Computed values

HISS run on V_O + N near the interface of a-Al2O3 on bixbyite In2O3(001), 5.2 angstroms inside the Al2O3 (amorphous) from interface 1 (remark: one site in one model; the passivant doesn't stay bonded at the defect; includes a wider rearrangement of the stack; the same calculation in HSE06 missed its lab check) finished: +4/+3 thermodynamic transition level with respect to the VBM of bixbyite In2O3 = 1.98 eV